Computed values

amorphous oxide of In and Ga in the atomic ratio 1:2, O atom (neighbours Ga at 1.84 Å (which has 5 O), In at 2.16 Å (6 O), In at 2.30 Å (6 O)), pristine, quenched model 4, 1 eV broadening, energies calibrated against the measured ZnO peak by r2SCAN with half a core hole (remark: such values missed their lab check; a learned potential made the glass) → oxygen K-edge photoabsorption onset (defined by σ reaching 0.25 Mb) 531.62 eV, intensity-weighted mean energy of the O K-edge absorption (528–548 eV) 538.43 eV, energy position of peak 1 of 4 in the O K-edge X-ray absorption near-edge structure 533.3 eV, O K-edge absorption peak energy (2nd of 4 peaks) 534.8 eV, E_peak (O K-edge absorption, peak 3 of 4) 537.2 eV, energy position of peak 4 of 4 in the O K-edge X-ray absorption near-edge structure 539.7 eV
free-standing Hf₀.₅Zr₀.₅O₂ slab (parent phase: monoclinic P21/c, orientation: (001), cation layers: 6), Hf and Zr in alternate planes, 2×1 cell, bare, doped with 1 Ta for Hf and 1 N for O per 53 Å² cell, dopants in the outermost cation layer at the face with the lower vacuum level before doping by r2SCAN+rVV10 (remark: not checked against measurements) → mean Δ bond vector, doped vs undoped, cation layer 1 from the face with the higher undoped vacuum level 0.00 Å, mean Δ bond vector, doped vs undoped, cation layer 2 from the face with the higher undoped vacuum level 0.00 Å, mean Δ bond vector, doped vs undoped, cation layer 3 from the face with the higher undoped vacuum level 0.01 Å, mean Δ bond vector, doped vs undoped, cation layer 4 from the face with the higher undoped vacuum level 0.02 Å, mean Δ bond vector, doped vs undoped, cation layer 5 from the face with the higher undoped vacuum level 0.06 Å, mean Δ bond vector, doped vs undoped, cation layer 6 from the face with the higher undoped vacuum level 0.10 Å
rutile GeO₂, Ti interstitial by HSE06 + a hydrogenic model with r2SCAN's band mass (remark: a lower state may be missing; less sure for a partly filled d or f shell; the host's gap may be too narrow; this method missed its lab check) → ε(+1/+2) − Ev 3.69 eV, Ec − ε(+1/+2) 0.09 eV, ε(0/+1) − Ev 3.75 eV, Ec − ε(0/+1) 0.02 eV
interstitial B at the coincidence interface of Al-terminated θ-CuAl2(001) with Ti(0001), one solute atom per 1.08 nm², matched at 3:15 surface cells, rotated by 15°, Ti strained by 0.1% and -3.6% by DFT-r2SCAN (remark: not checked against measurements; an idealized interface, with no sites tried inside the Ti; the partner has distorted; may depend strongly on the coverage; the host has moments that may be an artifact; the interface was relaxed in a higher electronic state; a lower, rearranged form isn't counted; the conductor would break within itself first; the fracture surfaces are metastable) → E_seg,FS (interstitial site in bulk CuAl₂, solute on the CuAl₂ fracture surface, negative if favourable) -0.12 eV
decomposition of adsorbed AlI₃ to adsorbed AlI₂ and adsorbed I on aluminum-terminated Al₃Ti(110) with 17.1 preadsorbed aluminum atoms per square nanometer, surface cell area 1.4 nm² by RPBE//rev-vdW-DF2 → ETS − E(gas-phase reactant) -0.54 eV, change in apparent activation energy relative to the clean surface, both measured from the gas phase 0.82 eV
CdPt₂Ca₂ (#71) by DFT-r2SCAN (remark: not checked against measurements) → PDOS_Cd-s(EF)/ΣPDOS(EF) 7 %, Cd p-orbital share of the PDOS at EF 8 %
clean amorphous Al₂O₃ surface, Ga atom (bonded to 2 C, and to O of the surface) of intact adsorbed GaMe3, adsorption density 0.90 nm⁻² by PBEsol ΔSCF on r2SCAN+rVV10 geometries (remark: not checked against measurements; one small patch, and a learned potential made the glass; partly dissociated, with a bond stretched by over 18%; at best metastable, as a reacted form is lower) → Ga 2p3/2 binding energy minus that of Ga bonded to 3 C in gaseous trimethylgallium 0.04 eV
HfO₂:Gd (Pca2₁, 6.25% cation-site substitution, 1.56% of O sites vacant for charge balance), film orientation (111), +3% biaxial strain, Hf₃₀Gd₂O₆₃ simulation cell, one quasi-random structure by r2SCAN+rVV10 → average first-shell bond length of Gd 2.318 Å
α-PbO₂-type TiO₂ supercell of 16 formula units with 1 Ti replaced by B and another 1 by Ta, most favorable arrangement found, P1 symmetry, no external stress by HSE06 on r2SCAN+rVV10 geometries (remark: not checked against measurements; the α-PbO2-type cell's phonons weren't tested) → theoretical energy band gap 4.32 eV
α-cristobalite SiO₂(101) with a single-silanol density of 4.9 nm⁻², band of the bend of CH bonded to two C and Ir (the 6th highest in wavenumber of 8 such; one mode per cell) at the reacting site after the step O-H* + Ir(EtCp)(cod) → O-Ir(cod)* + EtCpH (cod = 1,5-cyclooctadiene), cell area 1.6 nm² by r2SCAN+rVV10 (remark: not checked against measurements; the product may have lower forms) → per-cell infrared absorption intensity for light polarized normal to the surface 7.6 km/mol
dissociation of adsorbed MoO₂Br₂ into adsorbed MoOBr₂ and O on H-covered, Si-terminated tetragonal MoSi₂(112) (7.3 H nm⁻²), surface cell area 1.24 nm² by rev-vdW-DF2 (remark: the surface itself rearranges; the layer rearranges into a higher form than its reference, and a lower one may exist) → dTS(Mo-O), breaking bond 2.72 Å, transition-state imaginary-mode wavenumber with immobile slab atoms, sign dropped 183 cm^-1, net adsorbate charge at the transition state from Bader analysis -3.06 e, zero-point energy correction to the forward activation energy -0.02 eV
substrate-free ZrO₂ film 6 cation layers thick, cut parallel to the (001) plane of the antipolar Pbca crystal, indexed to lattice parameters 10.1, 5.3 and 5.1 Å, clean slab, each 53 Å² surface cell containing 1 O vacancy and 1 Sr on outermost-layer Zr sites by one-shot HSE06 on r2SCAN+rVV10 orbitals and geometries (remark: not checked against measurements; the k-mesh can miss a band edge) → IE (dopant-side face) 7.13 eV, ionization energy at the surface far from the dopants 7.73 eV, dopant-side electron affinity 2.06 eV, electron affinity (EA) at the face farther from the dopants 2.66 eV, theoretical energy band gap (counting any surface states) 5.07 eV
amorphous-phase Na₂Si₂O₅, reaction Na-O + NH3 → Na-NH2 + H-O of one molecule with one Na-O bond, minimum over the sampled bonds of this type by rev-vdW-DF2 on r2SCAN+rVV10 geometries (remark: the same calculation in r2SCAN+rVV10 missed its lab check on reaction energies; a learned potential made the glass; the search is unsure in glasses with a metal; includes a lasting rearrangement of the glass) → energy change on reaction, starting from the free gas and the gas-free glass (negative when favoured) 0.37 eV
amorphous-phase MgSiO₃, reaction Mg-O + NH3 → Mg-NH2 + H-O of one molecule with one Mg-O bond, one 1.88 Å Mg–O bond selected for low product energy, attacked Mg with 4 O neighbours, leaving O with 1 Si and 2 Mg neighbours at 118° and 119° to the bond by PBE0-D3(BJ) on r2SCAN+rVV10 geometries (remark: a learned potential made the glass) → theoretical Eg (Γ point, unreacted cell without the molecule) 6.18 eV, theoretical zone-center band gap of the supercell with the intact molecule next to the reaction site 6.37 eV
initial complex of Hf(CH₃)₃I with Al(CH₃)₃ on the gas-phase ligand-exchange pathway to Hf(CH₃)₄ + Al(CH₃)₂I, 2S+1 = 1 by ωB97X-D3(BJ) → length of the Hf–I bond that is cleaved in the reaction 2.71 Å, Mayer bond order (MBO) of the Hf–I bond cleaved during the reaction 1.14, length of the Al–C bond that is cleaved in the reaction 2.04 Å, Mayer bond order (MBO) of the Al–C bond cleaved during the reaction 0.73, d(Hf–C) for the bond formed by the reaction 2.58 Å, Mayer bond order (MBO) of the Hf–C bond created during the reaction 0.41
HfSiO4 (I41/amd), Sn on Hf's site, charge -1, spin 1/2, about D2d symmetry, nucleus: Si with 4 O at 1.61 to 1.63 Å, 3.02 Å from the atom with the most spin, mean of 2 alike by DFT-HSE06 (remark: this charge is never the stable one; the isotropic part lacks core polarization) → ²⁹Si HFC Axx (principal value of smallest magnitude) 1.40 MHz, ²⁹Si hyperfine parameter A2 (principal values ordered by magnitude) 3.60 MHz, ²⁹Si principal hyperfine coupling constant of largest magnitude 3.84 MHz